Calculated properties

With PBEsol, we obtain for NiPtPb2 in P-3m1 a cell volume per atom of 20.1 Å^3/atom.
With MACE-MPA-0 (machine-learned potential), we obtain for monoclinic In<sub>4</sub>Al<sub>2</sub>NSb<sub>5</sub> in Pm a cell volume per atom of 29.9 Å^3/atom.
Calculations on monoclinic Cd<sub>3</sub>SbBr<sub>3</sub> in Pm with r²SCAN yield a cell volume per atom of 36.9 Å^3/atom.
Calculations on rhombohedral CaAu<sub>2</sub>Si in R-3m with r²SCAN yield a cell volume per atom of 21.0 Å^3/atom.